Computed values

formula  space group  system  method  remark  ΔHf [eV/atom]
SnZn2SeTe2  P-3m1  -  PET-OMat-S (machine-learned potential)  -  -0.26
ordered Sc0.6In0.2Al0.2N  R3m  -  PBE  -  -1.23
TiTaAl2  P4/mmm  -  PBE  -  -0.32
ordered W0.5Mo0.5Te2  P-3m1  -  PET-OMat-S (machine-learned potential)  doubtful: it includes the strain energy of another functional's geometry  -0.17
WSSe  P-6m2  7% unlike-species pairs, P-6m2 ordering  LDA  doubtful: it includes the strain energy of another functional's geometry  -0.81
cubic perovskite lead zirconate  -  -  PBEsol  doubtful: it includes the strain energy of another functional's geometry  -2.49
NaBiSe2  R-3m  -  PBE  -  -0.74
ordered In0.75Al0.25P0.75Sb0.25  Amm2  -  PBE  -  -0.24
Mg3Cu5O8  Pm  -  PBE  doubtful: it includes the strain energy of another functional's geometry  -1.26
MgCd2Se2Te  P3m1  -  PET-OMAD-S (machine-learned potential)  -  -0.66
AuInTe2  I4/mcm  -  LDA  doubtful: it includes the strain energy of another functional's geometry  0.21
ordered Ga0.5In0.5YAs2  P4/mmm  -  PBEsol  -  -0.68